Rb$_{4}$O$_{8}$ICl$_{3}$ (Imm2), under uniaxial strain of +1% in the [010] direction by HSE => calculated electronic band gap 3.10 eV